Calculated properties

* La4Pa3ZrN8 (space group R-3m): DFT (r2SCAN) d_NN(Zr–N) 2.33 angstrom, d_NN(Pa–N) 2.36 angstrom, d_NN(La–N) 2.71 angstrom
* RhPt3Sb8 (space group R-3): DFT (r2SCAN) d_NN(Rh–Sb) 2.65 angstrom, d_NN(Pt–Sb) 2.69 angstrom
* ScHfCuGa (space group F-43m): DFT (r2SCAN) d_NN(Hf–Cu) 2.84 angstrom, d_NN(Sc–Cu) 2.84 angstrom, d_NN(Sc–Ga) 2.84 angstrom
* NiRh4Ir (space group Cmc2_1): DFT (r2SCAN) d_NN(Ni–Rh) 2.61 angstrom, smallest rhodium–rhodium separation d_min 2.62 angstrom, d_NN(Rh–Ir) 2.64 angstrom
* beta-SbBr3: r²SCAN+rVV10 d_NN(Sb–Br) 2.54 angstrom
* ZrAl2Si (space group I-4m2): DFT (r2SCAN) d_NN(Al–Si) 2.76 angstrom, d_NN(Zr–Al) 2.76 angstrom
* Li2CeNdSe4 (space group P2/m): r²SCAN+rVV10 d_NN(Li–Se) 2.87 angstrom, d_NN(Nd–Se) 2.95 angstrom, d_NN(Ce–Se) 2.96 angstrom
* Cs3ScTa2O8 (space group P-3m1): DFT (r2SCAN) d_NN(Ta–O) 1.81 angstrom, d_NN(Sc–O) 2.13 angstrom, d_NN(Cs–O) 2.84 angstrom